CH3NCH* → CH3NC* + H* on the Sc/Si-terminated ScSi(010) surface (lattice constants c < a < b); rev-vdW-DF2 (remark: this method missed its lab check); activation energy from the adsorbed reactant: 0.80 eV
isolated neutral Cu–Os diatomic system, energetically lowest electronic state obtained; scalar-relativistic r²SCAN; highest occupied molecular orbital (HOMO) energy at r = 0.8 Å: -4.72 eV; highest occupied molecular orbital (HOMO) energy at r = 0.9 Å: -4.77 eV; highest occupied molecular orbital (HOMO) energy at r = 1 Å: -4.79 eV; highest occupied molecular orbital (HOMO) energy at r = 1.1 Å: -4.75 eV; highest occupied molecular orbital (HOMO) energy at r = 1.2 Å: -4.09 eV; highest occupied molecular orbital (HOMO) energy at r = 1.3 Å: -4.12 eV
the gas-phase reaction NiCp2 + HF → NiCpF + CpH; CCSD(T)//PBE0-D3(BJ) (remark: not checked against measurements; the program warned about an electronic state); molar enthalpy of reaction, Δ_rH_m, at 298 K: 91.6 kJ/mol
adsorbate-free W(110), C atom (in C6H17N3Si; bonded to 3 H and N; C-N 1.45 Å) of reacted SiH(NMe2)3 (split into C6H18N3Si (on W) and H (on W)), at a coverage of 0.88/nm²; RPBE ΔSCF on r²SCAN+rVV10 geometries (remark: its lab check passed, but had no case like this; other products may be lower; the hole is probably overscreened in this small cell); C 1s core-electron binding energy (CEBE) from EF on a scale anchored to one measured line: 285.66 eV
amorphous InGaZnO4 generated with a cooling rate of 270 K/ps, O atom (bonded to 2 In, 1 Ga and 1 Zn; 3.20 Å from the defect) at interstitial H (charge -1; as a hydroxyl; nearest metals Zn at 2.6 Å, Zn at 2.7 Å, Zn at 2.8 Å, In at 2.9 Å and In at 3.3 Å); r²SCAN (remark: not checked against measurements; a learned potential made the glass; metals trap two of the electrons, and in HSE06 such forms are almost never as stable as charge +1; includes a lasting rearrangement of the glass; without the cell's charged background, about 0.2 eV higher per unit of positive charge; with the core hole its sign may differ); initial-state oxygen 1s core-electron binding energy minus its mean value in the film without defects: 0.32 eV; initial-state oxygen 1s core-electron binding energy minus that of the same atom without the defect: 0.17 eV
a free-standing (0001) film of 5 cation layers cut from α (corundum, R-3c) Al2O3, indexed on a 4.8 × 4.8 × 13.0 Å cell, bare; one-shot HSE06 on r²SCAN+rVV10 orbitals and geometries (remark: not checked against measurements; the k-mesh can miss a band edge); ionisation potential averaged over the two faces: 7.45 eV; mean electron affinity of the two faces: 1.23 eV; computed E_gap (counting any surface states): 6.21 eV
gas-phase dissociative ionization e⁻ + AlCl(OtBu) → Al(OtBu) + Cl⁺ + 2 e⁻; ωB97M-V//ωB97X-D3(BJ) (remark: not checked against measurements); thermochemical threshold Eth(0 K): 15.82 eV
zinc-blende InP (space group F-43m), vacancy of In, charge -1, spin 1, about C2v symmetry; PBEsol on HSE06 geometries (remark: such values missed their lab check; a lower, rearranged state exists; the ground state is unsure; not corrected for spin contamination; values under 150 MHz may be the supercell's); DSS: -640 MHz; absolute value of the rhombic ZFS parameter E (spin-spin part): 132 MHz